Computed values

According to DD-PBE0 on HSE06 geometries, Mn on Ga's site next to a vacancy of Ga in wurtzite GaN [P63mc] (charge 0, spin 5/2, about Cs symmetry, nucleus: Ga with 4 N at 1.93 to 1.95 Å, 4.51 Å from the atom with the most spin, mean of 2 alike) (remark: may be spin-contaminated) has a quadrupole coupling eQVzz/h of ⁶⁹Ga of 10.8 MHz and a net spin on the atom (in its Voronoi cell) of -0.004 electrons.